First-principles data

| crystal | system | theory | remark | Bader effective charge of the P being attacked [e] | partial charge (Bader) on the leaving O [e] | Bader charge on the Cl atom of the molecule [e] | Bader charge on the transferred H atom [e] |
|---|---|---|---|---|---|---|---|
| B- and P-doped silica glass with B:P:Si = 3:2:14 (simulated as Si$_{28}$B$_{6}$P$_{4}$O$_{75}$) | reaction P-O + HCl → P-Cl + H-O of one molecule with one P-O bond, one low-TS site: 1.57 Å P–O bond, target P with 4 O nearest neighbours, departing O with 1 P and 1 Si nearest neighbours at an angle of 151° to the bond, pre-reaction complex | r²SCAN+rVV10 | the glass is a bond-switching model | 3.80 | -1.59 | -0.47 | 0.44 |